| formula | symmetry | case | theory | remark | substitution energy E_sub [eV] |
|---|---|---|---|---|---|
| Co4Ga3Sn | R-3m | Al substituting for Sn, 1 in 4 | r²SCAN | doubtful | -1.63 |
| Ba2IrZnO6 | Fm-3m, No. 225 | F on the O site, sublattice concentration 1/18 | r2SCAN+D3(BJ)-ATM | not the ground state; doubtful: it includes the strain energy of another functional's geometry | -1.69 |
| LiCl | F-43m | Cd substituting for Li, 1 in 27 | AM05 | doubtful: it includes the strain energy of another functional's geometry | 3.57 |
| tantalum diboride (TaB2) | P-3m1, No. 164 | Y on the Ta site, sublattice concentration 1/18 | optB88-vdW | doubtful: it includes the strain energy of another functional's geometry | -0.42 |
| LaAl3Si | I4mm, No. 107 | In on the Al site (5-fold site), sublattice concentration 1/15 | HSE | doubtful: it includes the strain energy of another functional's geometry | 0.43 |
| Sr2Pt3AgSn4 | P-4m2 | Pd substituting for Pt (4-fold site), 1 in 12 | WC | doubtful: it includes the strain energy of another functional's geometry | 0.01 |
| Pb3SSe2 | C2/c | Te substituting for S, 1 in 6 | SevenNet-l3i5 (machine-learned potential) | - | 0.34 |
| beta-Li3TaO4 | C2/c | V substituting for Ta, 1 in 4 | GGA-PBEsol | - | 1.80 |
| RuAsP | P2/m | Sn substituting for As, 1 in 8 | LDA | doubtful: it includes the strain energy of another functional's geometry | 1.62 |
| wurtzite-derived beryllium silicon nitride | - | Se on the N site (site 2 of 2), sublattice concentration 1/32 | LDA | doubtful: it includes the strain energy of another functional's geometry | 7.53 |
| Mg4ScRh5 | P4/mmm | Al substituting for Mg (next to 5 Mg, 8 Rh and 1 Sc), 1 in 16 | r²SCAN | - | -1.52 |
| In2SnGeTe4 | P2/m, No. 10 | Sb on the Ge site, sublattice concentration 1/4 | GGA-PBEsol | - | -0.01 |
| CuHg2BSe4 | I-4, No. 82 | Zn on the Cu site, sublattice concentration 1/5 | HSE | - | 0.10 |
| Y2PtSi3 | P6/mmm | Cu substituting for Pt, 1 in 4 | r²SCAN | - | 1.93 |
| Heusler NbRu2Al | - | Zn on the Ru site, sublattice concentration 1/16 | r²SCAN | - | 1.84 |
| AgGa3As2Se2 | P-4m2, No. 115 | Al on the Ga site (next to 2 As and 2 Se), sublattice concentration 1/12 | GGA-PBEsol | - | -0.43 |